When the reaction NH2NH* → NH2* + NH* on Rh(111) is calculated with rev-vdW-DF2 (remark: this method missed its lab check), the intrinsic activation energy of the surface step, from the adsorbed reactant is 0.70 eV. We ran r²SCAN+rVV10//rev-vdW-DF2 on the dissociation of adsorbed CH2NH2 into adsorbed CH2NH and H on Ru(0001) (remark: the same calculation in rev-vdW-DF2 missed its lab check) and found that its intrinsic activation energy of the surface step, from the adsorbed reactant is 1.15 eV. When the reaction NH3* → NH2* + H* on Mo(110) precovered with 4.5 N(CH3)2 per nm² (1.12 nm² cell) is calculated with rev-vdW-DF2 (remark: this method missed its lab check on clean surfaces' barriers; the layer rearranges into a higher form than its reference, and a lower one may exist; the barrier may be too high, as the path starts above the reactants' lowest state), the intrinsic activation energy of the surface step, from the adsorbed reactant is 0.69 eV and the reverse Ea relative to isolated adsorbed products is 1.74 eV.